{"formula": "the reaction AlH(acac)* → AlH* + acac* on Al/Rh-terminated RhAl(110)", "case": "acac: acetylacetonate", "xc": "harmonic transition-state theory on RPBE//rev-vdW-DF2", "remark": "the saddle has no imaginary mode on a rigid slab; DFT didn't follow the whole path", "log10 k_fwd (s⁻¹) at 200 °C": -21.6, "log10 k_fwd (s⁻¹) at 300 °C": -15.9, "log10 k_fwd (s⁻¹) at 400 °C": -11.8, "base-10 logarithm of the per-site reverse rate constant in s⁻¹ at 300 °C and unit coverages": 5.6}
{"formula": "surface reaction MoO(C6H6)_ads → Mo(C6H6)_ads + O_ads on Mo(110) with 10.7 × 10¹⁴ cm⁻² of preadsorbed O", "case": "cell cross-section 1.12 nm^2", "xc": "harmonic transition-state theory on r2SCAN+rVV10//rev-vdW-DF2", "remark": "the same calculation in rev-vdW-DF2 missed its lab check on clean surfaces' barriers; the layer rearranges into a higher form than its reference, and a lower one may exist; the layer has a lower arrangement that the search missed; the barrier may be far too high, as the path may not begin at the reactant's lowest pose; only an estimate, as no saddle converged; may be too fast, as any rise to the separated fragments isn't counted", "log10 k_fwd (s⁻¹) at 200 °C": -5.7, "log10 k_fwd (s⁻¹) at 300 °C": -2.5, "log10 k_fwd (s⁻¹) at 400 °C": -0.2}
{"formula": "the reaction CpH* → (Cp)* + H* on Al/Ni-terminated NiAl(110) precovered with 6.4 Al(CH3) per nm²", "case": "0.94 nm² cell", "xc": "harmonic transition-state theory on r2SCAN+rVV10//rev-vdW-DF2", "remark": "the same calculation in rev-vdW-DF2 missed its lab check on clean surfaces' barriers; the layer rearranges into a higher form than its reference, and a lower one may exist", "log10 k_fwd (s⁻¹) at 200 °C": -12.0, "log10 k_fwd (s⁻¹) at 300 °C": -8.0, "log10 k_fwd (s⁻¹) at 400 °C": -5.1, "base-10 logarithm of the per-site reverse rate constant in s⁻¹ at 300 °C and unit coverages": 0.1, "log10 of the reactive sticking coefficient at 300 °C, neglecting site blocking by the layer": -21.2}
{"formula": "reaction NiCp(NO)* + H* → Ni(NO)* + CpH* on Si-terminated NiSi2(111)", "xc": "harmonic transition-state theory on RPBE//rev-vdW-DF2", "remark": "a much lower path may exist", "log10 of the forward rate constant in s⁻¹ at 200 °C, per site at unit coverages": 0.2, "log10 of the forward rate constant in s⁻¹ at 300 °C, per site at unit coverages": 2.7, "log10 of the forward rate constant in s⁻¹ at 400 °C, per site at unit coverages": 4.4, "base-10 logarithm of the per-site reverse rate constant in s⁻¹ at 300 °C and unit coverages": -1.4}
{"formula": "*C2H6 → *C2H5 + *H on the Si/Ti-terminated Ti5Si3(0001) facet", "xc": "harmonic transition-state theory on rev-vdW-DF2", "remark": "this method missed its lab check on barriers; the program warned about an electronic state", "log10 k_fwd (s⁻¹) at 200 °C": 9.9, "log10 k_fwd (s⁻¹) at 300 °C": 10.2, "log10 k_fwd (s⁻¹) at 400 °C": 10.4, "base-10 logarithm of the per-site reverse rate constant in s⁻¹ at 300 °C and unit coverages": -5.9, "log10 of the reactive sticking coefficient at 300 °C": -1.8}
{"formula": "the reaction SiCl2OH* → SiClOH* + Cl* on Si-terminated tetragonal MoSi2(112)", "xc": "harmonic transition-state theory on rev-vdW-DF2", "remark": "this method missed its lab check on barriers; the saddle has no imaginary mode on a rigid slab", "log10 k_fwd (s⁻¹) at 200 °C": 11.1, "log10 k_fwd (s⁻¹) at 300 °C": 11.4, "log10 k_fwd (s⁻¹) at 400 °C": 11.6, "base-10 logarithm of the per-site reverse rate constant in s⁻¹ at 300 °C and unit coverages": 8.7}
{"formula": "CHNH(ads) → CNH(ads) + H(ads) on Si-terminated TaSi2(10-12)", "xc": "harmonic transition-state theory on rev-vdW-DF2", "remark": "this method missed its lab check on barriers; the surface itself rearranges", "log10 k_fwd (s⁻¹) at 200 °C": 3.0, "log10 k_fwd (s⁻¹) at 300 °C": 4.9, "log10 k_fwd (s⁻¹) at 400 °C": 6.2, "base-10 logarithm of the per-site reverse rate constant in s⁻¹ at 300 °C and unit coverages": 4.6}
{"formula": "CH2NH2(ads) → CH2NH(ads) + H(ads) on Si-terminated Mo3Si(110)", "xc": "harmonic transition-state theory on r2SCAN+rVV10//rev-vdW-DF2", "remark": "the same calculation in rev-vdW-DF2 missed its lab check on barriers", "log10 k_fwd (s⁻¹) at 200 °C": 0.3, "log10 k_fwd (s⁻¹) at 300 °C": 2.5, "log10 k_fwd (s⁻¹) at 400 °C": 4.0, "base-10 logarithm of the per-site reverse rate constant in s⁻¹ at 300 °C and unit coverages": 5.8}
{"formula": "the reaction COH* → CO* + H* on Rh(211)", "xc": "harmonic transition-state theory on optB88-vdW//rev-vdW-DF2", "remark": "the same calculation in rev-vdW-DF2 missed its lab check on barriers", "log10 k_fwd (s⁻¹) at 200 °C": 10.8, "log10 k_fwd (s⁻¹) at 300 °C": 11.1, "log10 k_fwd (s⁻¹) at 400 °C": 11.3, "base-10 logarithm of the per-site reverse rate constant in s⁻¹ at 300 °C and unit coverages": 1.6}
{"formula": "AlH(CH3)Cl* → AlHCl* + CH3* on Al-terminated θ-CuAl2(001)", "xc": "harmonic transition-state theory on RPBE//rev-vdW-DF2", "log10 k_fwd (s⁻¹) at 200 °C": 5.4, "log10 k_fwd (s⁻¹) at 300 °C": 6.5, "log10 k_fwd (s⁻¹) at 400 °C": 7.4, "base-10 logarithm of the per-site reverse rate constant in s⁻¹ at 300 °C and unit coverages": 7.2, "log10 of the reactive sticking coefficient at 300 °C": -1.2}
{"formula": "acac_ad + NH3_ad → Hacac_ad + NH2_ad on the (111) surface of Ir", "case": "Hacac: acetylacetone (enol), acac: acetylacetonate", "xc": "harmonic transition-state theory on rev-vdW-DF2", "remark": "this method missed its lab check on barriers", "log10 of the forward rate constant in s⁻¹ at 200 °C, per site at unit coverages": 1.4, "log10 of the forward rate constant in s⁻¹ at 300 °C, per site at unit coverages": 3.2, "log10 of the forward rate constant in s⁻¹ at 400 °C, per site at unit coverages": 4.4, "base-10 logarithm of the per-site reverse rate constant in s⁻¹ at 300 °C and unit coverages": 7.8}
{"formula": "C2H5 dissociation into CH3 and CH2 on the Al-terminated (110) surface of γ-TiAl", "xc": "harmonic transition-state theory on optB88-vdW//rev-vdW-DF2", "remark": "the same calculation in rev-vdW-DF2 missed its lab check on barriers", "log10 k_fwd (s⁻¹) at 200 °C": 0.0, "log10 k_fwd (s⁻¹) at 300 °C": 2.2, "log10 k_fwd (s⁻¹) at 400 °C": 3.7}